Calculated properties

| formula | space group | case | functional | remark | lattice thermal conductivity at 300 K (free paths limited by boundaries to 20 nm) [W/(m K)] | lattice thermal conductivity at 300 K (free paths limited by boundaries to 100 nm) [W/(m K)] | lattice thermal conductivity at 300 K (free paths limited by boundaries to 1000 nm) [W/(m K)] |
|---|---|---|---|---|---|---|---|
| 4H-carborundum | P6$_{3}$mc | $\mathrm{Ge_{Si}}$, 4H, Si(h) site, neutral defects at 1×10²⁰ cm⁻³, directionally averaged | HSE06 (partly with r²SCAN force constants) + T-matrix and Boltzmann transport | the same calculation in r2SCAN missed its lab check | 26.9 | 60.0 | 113 |